silicon(IV) oxide in P41212, no. 92, α-cristobalite structure, shear system (011)[100], remaining stresses zero; HSE06 on r2SCAN geometries (remark: the same calculation in r2SCAN missed its lab check; in r2SCAN an instability sets in before the peak); theoretical shear strength estimated at the r2SCAN peak-stress strain: 18.1 GPa
cadmium(II) selenide in P63mc, no. 186, WZ, (0001)[2-1-10] shear loading, other σij = 0; RPBE (remark: the same calculation in r2SCAN missed its lab check); ideal shear strength (ISS) taken as the first peak in true stress: 2.61 GPa
chromium disilicide in P6222, no. 180, C40 phase, pure shear stress on the (11-21) plane in the [1-100] direction; HSE06 on r2SCAN geometries (remark: the same calculation in r2SCAN missed its lab check); theoretical shear strength estimated at the r2SCAN peak-stress strain: 26.8 GPa
elemental ruthenium in Fm-3m, no. 225, fully relaxed (001)[100] shear deformation; RPBE (remark: the same calculation in r2SCAN missed its lab check; in r2SCAN an instability sets in before the peak); ideal shear strength (ISS) taken as the first peak in true stress: 33.8 GPa
diantimony tritelluride in R-3m, no. 166, tetradymite structure, sheared along [2-1-10] on (0001), remaining stresses zero; r2SCAN+rVV10 (remark: this method missed its lab check); ideal shear strength (ISS) taken as the first peak in true stress: 0.57 GPa; ratio of ideal shear strength to shear modulus: 0.035
zirconium(IV) oxide in P21/c, no. 14, monoclinic baddeleyite phase, a < b < c, β = 99°, sheared on the (011) plane in the [100] direction, other stresses relaxed to zero; PBEsol (remark: the same calculation in r2SCAN missed its lab check; the functionals may not fail in the same way; the crystal gives way abruptly); ideal shear strength (ISS) taken as the first peak in true stress: 12.4 GPa
beryllium in P63/mmc, no. 194, fully relaxed (0001)[1-100] shear deformation; PBEsol (remark: the same calculation in r2SCAN missed its lab check); ideal shear strength (ISS) taken as the first peak in true stress: 16.9 GPa
CuBe in Pm-3m, no. 221, fully relaxed (110)[001] shear deformation; r2SCAN (remark: this method missed its lab check; in r2SCAN an instability sets in before the peak); ideal shear strength (ISS) taken as the first peak in true stress: 18.5 GPa; ratio of ideal shear strength to shear modulus: 0.133
platinum dialuminide in Fm-3m, no. 225, CaF2-type, under pure shear stress on (111) along [-1-12]; r2SCAN (remark: this method missed its lab check; in r2SCAN an instability sets in before the peak); ideal shear strength (ISS) taken as the first peak in true stress: 2.75 GPa; ratio of ideal shear strength to shear modulus: 0.069
Au in Fm-3m, in shear on (111) along [1-10], other stresses relaxed; PBEsol (remark: the same calculation in r2SCAN missed its lab check; so low a stress is rough, and there may be a later peak); ideal shear strength (ISS) taken as the first peak in true stress: 0.86 GPa
CoAl in Pm-3m, in shear on (123) along [11-1], other stresses relaxed; r2SCAN (remark: this method missed its lab check; run without spin, though a magnetic state lies lower at the highest stress); ideal shear strength (ISS) taken as the first peak in true stress: 20.5 GPa; ratio of ideal shear strength to shear modulus: 0.165
barium difluoride in Fm-3m, no. 225, CaF2-type, under pure shear stress on (111) along [11-2]; PBEsol (remark: the same calculation in r2SCAN missed its lab check; in r2SCAN an instability sets in before the peak; the crystal gives way abruptly); ideal shear strength (ISS) taken as the first peak in true stress: 8.42 GPa
indium monoarsenide in F-43m, no. 216, fully relaxed (111)[-1-12] shear deformation; HSE06 on r2SCAN geometries (remark: the same calculation in r2SCAN missed its lab check); theoretical shear strength estimated at the r2SCAN peak-stress strain: 7.17 GPa
cadmium(II) telluride in F-43m, no. 216, fully relaxed (001)[110] shear deformation; RPBE (remark: the same calculation in r2SCAN missed its lab check); ideal shear strength (ISS) taken as the first peak in true stress: 3.59 GPa
HfC in Fm-3m, in shear on (111) along [11-2], other stresses relaxed; r2SCAN (remark: this method missed its lab check; in r2SCAN an instability sets in before the peak); ideal shear strength (ISS) taken as the first peak in true stress: 56.6 GPa; ratio of ideal shear strength to shear modulus: 0.279
vanadium disilicide in P6222, no. 180, C40 phase, pure shear stress on the (0001) plane in the [-12-10] direction; r2SCAN (remark: this method missed its lab check); ideal shear strength (ISS) taken as the first peak in true stress: 23.9 GPa; ratio of ideal shear strength to shear modulus: 0.164
equiatomic cobalt-iron in Pm-3m, no. 221, fully relaxed (110)[1-11] shear deformation; RPBE (remark: the same calculation in PBEsol missed its lab check); ideal shear strength (ISS) taken as the first peak in true stress: 8.47 GPa
diplatinum silicide in I4/mmm, no. 139, fully relaxed (011)[100] shear deformation; r2SCAN (remark: this method missed its lab check; the crystal gives way abruptly); ideal shear strength (ISS) taken as the first peak in true stress: 8.91 GPa
NiAl in Pm-3m, in shear on (001) along [100], other stresses relaxed; PBEsol (remark: the same calculation in r2SCAN missed its lab check; in r2SCAN an instability sets in before the peak); ideal shear strength (ISS) taken as the first peak in true stress: 20.2 GPa
GaAs in F-43m, ordered alloy with Si on 1 of 8 Ga sites, neutral Ga7SiAs8 cell of symmetry F-43m, in shear on (111) along [11-2], other stresses relaxed; HSE06 on r2SCAN geometries (remark: not checked against measurements; a rough estimate, from a coarse k-mesh; another distortion may set in much earlier; earlier instabilities weren't tested); theoretical shear strength estimated at the r2SCAN peak-stress strain: 5.65 GPa
Ni in Fm-3m, in shear on (111) along [1-10], other stresses relaxed; RPBE (remark: the same calculation in PBEsol missed its lab check); ideal shear strength (ISS) taken as the first peak in true stress: 5.84 GPa
germanium in Fd-3m, no. 227, periodically ordered alloy containing 1 B_Ge per 16 Ge lattice sites, cell formula Ge15B, SG F-43m, charge 0, shear plane (111), shear direction [11-2], other σij = 0; HSE06 on r2SCAN geometries (remark: not checked against measurements; a rough estimate, from a coarse k-mesh; earlier instabilities weren't tested); theoretical shear strength estimated at the r2SCAN peak-stress strain: 6.72 GPa
TiSi2 in P6222, C40 structure, in shear on (0001) along [-12-10], other stresses relaxed; RPBE (remark: the same calculation in r2SCAN missed its lab check; in r2SCAN an instability sets in before the peak); ideal shear strength (ISS) taken as the first peak in true stress: 15.1 GPa
metallic silver in Fm-3m, no. 225, fully relaxed (111)[-1-12] shear deformation; RPBE (remark: the same calculation in r2SCAN missed its lab check; in r2SCAN an instability sets in before the peak); ideal shear strength (ISS) taken as the first peak in true stress: 3.73 GPa